We ran r2SCAN-D4//ωB97X-D3(BJ) on gas-phase CO⁺ formation via e⁻ + W(CO)4(PF3) → W(CO)3(PF3) + CO⁺ + 2e⁻ (remark: not checked against measurements) and found that its thermodynamic threshold energy at 0 K is 15.98 eV.
When the gas-phase dissociative ionization e⁻ + GaFI2 → GaI2 + F⁺ + 2 e⁻ is calculated with r2SCAN-D4//ωB97X-D3(BJ) (remark: not checked against measurements), the thermodynamic threshold energy at 0 K is 22.51 eV.
We ran r2SCAN-D4//ωB97X-D3(BJ) on the gas-phase ion-pair formation e⁻ + InMe3 → InMe2⁺ + CH3⁻ + e⁻ (remark: not checked against measurements) and found that its thermodynamic threshold energy at 0 K is 8.44 eV.
When the gas-phase dissociative electron attachment e⁻ + SiF(OH)3 → SiF(OH)2⁻ + OH is calculated with PBE0-D3(BJ)//ωB97X-D3(BJ) (remark: not checked against measurements), the thermodynamic threshold energy at 0 K is 4.12 eV.
We ran r2SCAN-D4//ωB97X-D3(BJ) on the gas-phase dissociative electron attachment e⁻ + GaMe2(NHMe) → GaMe2⁻ + NHMe (remark: not checked against measurements) and found that its thermodynamic threshold energy at 0 K is 2.56 eV.
When the gas-phase dissociative electron attachment e⁻ + IrCl2(OH) → IrCl(OH) + Cl⁻ is calculated with ωB97M-V//ωB97X-D3(BJ) (remark: not checked against measurements; a ground state's spin is unsure), the thermodynamic threshold energy at 0 K is -0.97 eV.
When the reaction MoF5Cl(g) + e⁻ → MoF4Cl⁺(g) + F(g) + 2e⁻ is calculated with r2SCAN-D4//ωB97X-D3(BJ) (remark: not checked against measurements), the thermodynamic threshold energy at 0 K is 13.25 eV.
We ran PBE0-D3(BJ)//ωB97X-D3(BJ) on the gas-phase dissociative electron attachment e⁻ + AlCp → Al⁻ + Cp (remark: not checked against measurements) and found that its thermodynamic threshold energy at 0 K is 3.47 eV.
We ran B2GP-PLYP-D3(BJ)//ωB97X-D3(BJ) on electron-impact ion-pair formation from gas-phase TeO2F2 giving rearranged TeO2F⁺ and F⁻ (remark: not checked against measurements) and found that its thermodynamic threshold energy at 0 K is 10.05 eV.
When gas-phase OH⁺ formation via e⁻ + WF2(OH) → WF2 + OH⁺ + 2e⁻ is calculated with PBE0-D3(BJ)//ωB97X-D3(BJ) (remark: not checked against measurements; a ground state's spin is unsure), the thermodynamic threshold energy at 0 K is 17.47 eV.
We ran B2GP-PLYP-D3(BJ)//ωB97X-D3(BJ) on the formation of ZnBr2⁻ and neutral ZnBr2 by DEA to gaseous [ZnBr2]2 (remark: not checked against measurements) and found that its thermodynamic threshold energy at 0 K is -0.25 eV.
When the Mo(CO)3⁻ + H dissociation channel of electron attachment to an isolated MoH(CO)3 molecule is calculated with ωB97M-V//ωB97X-D3(BJ) (remark: not checked against measurements; unsure, as CCSD(T) disagrees), the thermodynamic threshold energy at 0 K is 0.78 eV.
When the gas-phase dissociative ionization e⁻ + C4F10 → n-C4F9⁺ + F + 2 e⁻ (parent molecule: decafluorobutane) is calculated with ωB97M-V//ωB97X-D3(BJ), the thermodynamic threshold energy at 0 K is 14.16 eV.
We ran r2SCAN-D4//ωB97X-D3(BJ) on the gas-phase dissociative ionization e⁻ + InMe2(NHtBu) → InMe(NHtBu) + CH3⁺ + 2 e⁻ (remark: not checked against measurements) and found that its thermodynamic threshold energy at 0 K is 12.59 eV.
When the gas-phase dissociative ionization e⁻ + GaCl2(SMe) → GaCl2⁺ + SMe + 2 e⁻ is calculated with ωB97M-V//ωB97X-D3(BJ) (remark: not checked against measurements), the thermodynamic threshold energy at 0 K is 11.37 eV.
We ran r2SCAN-D4//ωB97X-D3(BJ) on the gas-phase dissociative electron attachment e⁻ + AlMe3(NMe3) → AlMe3⁻ + NMe3 (remark: not checked against measurements) and found that its thermodynamic threshold energy at 0 K is 1.11 eV.